[PET-OMAD-S (machine-learned potential)] cubic CdCa3F8 [Pm-3m]: polycrystalline shear wave velocity = 3.069 km s⁻¹, elastic-constant Debye temperature TD = 432.8 K
[GGA-PBEsol] Ti3RuCd2 [P4/mmm]: polycrystalline shear wave velocity = 2.502 km s⁻¹, elastic-constant Debye temperature TD = 326.4 K
[SevenNet-0 (machine-learned potential)] tetragonal PtPd5V2 [I4/mmm]: polycrystalline shear wave velocity = 2.250 km s⁻¹, elastic-constant Debye temperature TD = 305.9 K
[r²SCAN] monoclinic LiO2Cl [C2/c]: polycrystalline shear wave velocity = 2.506 km s⁻¹, elastic-constant Debye temperature TD = 363.0 K
[GGA-PBEsol] tetragonal SnPb2SrO [P4/mmm]: polycrystalline shear wave velocity = 1.917 km s⁻¹, elastic-constant Debye temperature TD = 217.3 K
[PET-MAD-S 1.6 (machine-learned potential)] monoclinic SrBaRaSe3 [C2/m]: polycrystalline shear wave velocity = 2.100 km s⁻¹, elastic-constant Debye temperature TD = 210.5 K
[LDA] Zn2Cd2SSe2Te [Amm2]: polycrystalline shear wave velocity = 1.980 km s⁻¹, elastic-constant Debye temperature TD = 226.0 K
[r²SCAN] tetragonal Mn3Ti2Gd [P4/mmm] (remark: not the ground state; doubtful): polycrystalline shear wave velocity = 2.354 km s⁻¹, elastic-constant Debye temperature TD = 297.5 K
[PET-MAD-S 1.6 (machine-learned potential)] monoclinic Zn4Cs2Rb2AsP3 [Cm]: polycrystalline shear wave velocity = 2.489 km s⁻¹, elastic-constant Debye temperature TD = 271.1 K
[HISS] monoclinic PdKCsICl3 [Pm]: polycrystalline shear wave velocity = 1.314 km s⁻¹, elastic-constant Debye temperature TD = 131.5 K
[r²SCAN] triclinic GaAlZn3CdNa2Te8 [P1]: polycrystalline shear wave velocity = 1.641 km s⁻¹, elastic-constant Debye temperature TD = 172.4 K
[PET-OMat-S (machine-learned potential)] monoclinic Hg2Zn2Se2STe [Pm]: polycrystalline shear wave velocity = 1.655 km s⁻¹, elastic-constant Debye temperature TD = 183.1 K